Calculated properties

## carbon-doped oxide (SiCOH) with two CH3 for every three Si (amorphous Si₂₇C₁₈O₄₅H₅₄ model), reaction Si-CH3 + H2O → Si-OH + CH4 of one molecule with one Si-CH3 bond, at one 1.83 Å bond picked as typical, with the attacked Si bonded to 3 O and 1 C, and the leaving C to 3 H and 1 Si at angles of 108°, 111° and 113° to the bond
rev-vdW-DF2 on r2SCAN+rVV10 geometries results
remark: not checked against measurements; the glass is a bond-switching model
energy of the molecule beside the bond before it reacts (relative to the free gas and the empty glass): -0.39 eV

## amorphous SiO2 on amorphous InGaZnO4, Zn atom (bonded to 4 O at 1.91 to 2.10 Å; 2.7 Å from the defect's centre; 0.4 Å into the amorphous InGaZnO4 from the interface) at an O vacancy with added 2 H (charge +4; 0.8 Å into the amorphous SiO2 from the interface) in a stack
HSE06 ΔSCF results
remark: atoms' shifts narrowly missed their lab check; one small model of the interface; includes a wider rearrangement of the stack; the passivant doesn't stay bonded at the defect
core-level Zn 2p binding-energy shift (relative to the mean line inside the amorphous InGaZnO4 without the defect): 1.26 eV

## an N dangling bond (backed by three Si) near the interface of Si3N4 on Si(111), 5.2 Å into the amorphous Si3N4 from interface 1, total charge 0, reaction: N• + H2 → N-H + H
r2SCAN + transition-state theory with a kT/h prefactor results
remark: one path at one site in one model; not checked against measurements
log10 of the zero-point-corrected reverse rate per second (at 125 °C): 10.4
log10 of the zero-point-corrected reverse rate per second (at 400 °C): 11.6

## α-silicon nitride, substitutional Ca on the Si site (CaSi), on the 6c site with 4 N neighbours at a mean 1.74 Å
DD-RSH-CAM results
emission width at 300 K (electron capture at charge -1): 0.75 eV

## fluorinated (110) face of rutile-phase SnO₂ carrying 9.3 fluorine atoms per square nanometer, reaction Sn* + 4 F* + 2 CH4(g) → Sn vacancy + SnF2(CH3)2(g) + 2 HF(g) at a top Sn atom (originally bonded to 5 O and 1 F), 1.29 nm² cell
HSE06-D3(BJ)//r2SCAN+rVV10 results
remark: r2SCAN+rVV10 missed its lab check on which materials etch; sensitive to the slab's thickness
overall reaction energy per atom removed: 6.51 eV

## gaseous MoF5(NH2)⁻, doublet, anion of: amidopentafluoromolybdenum
ωB97X-D3(BJ) results
Hirshfeld charge on the Mo atom: 0.83 e
least positive Hirshfeld charge on one F atom: -0.38 e
most positive Hirshfeld charge on one F atom: -0.30 e
Hirshfeld charge on the amido ligand: -0.18 e
Hirshfeld spin population on the Mo atom: 0.82
lowest Hirshfeld spin population on one F atom: 0.00

## one Co adatom on Co(0001) with substitutional Au at x = 0.25 in the first atomic layer
RPBE results
remark: the added element's arrangement is assumed
distance to the nearest Co atom (at the easiest hop's saddle): 2.18 Å
height above the clean surface's outermost atom (at the easiest hop's saddle): 1.44 Å
Bader charge (at the easiest hop's saddle): 0.30 e
magnitude of its Hirshfeld spin moment (at the easiest hop's saddle): 2.17 μB

## (Y, P) co-doped monoclinic Hf₀.₅Zr₀.₅O₂ (P21/c) with 9.38% Y and 9.38% P on the cation sites, stress-free, one quasi-random Hf13Zr13Y3P3O64 cell
HSE06 on r2SCAN+rVV10 geometries results
remark: not checked against measurements; a more distorted form of the stress-free monoclinic phase is lower
calculated band gap (counting any defect levels): 5.27 eV